Formula & Symmetry & System & Method & Remark & Result \\
\hline
SrAg$_4$Sb$_2$ & R-3m & +3% uniaxial strain along [11-20], other dimensions held & PET-OMat-S (machine-learned potential) & - & energy relative to the unstrained cell 5.995 meV/atom; uniaxial stress, positive in tension 2.595 GPa \\
InAl$_2$NAs$_2$ & Imm2 & - & PBEsol & without LO-TO splitting & highest zone-center phonon frequency 709 cm-1 \\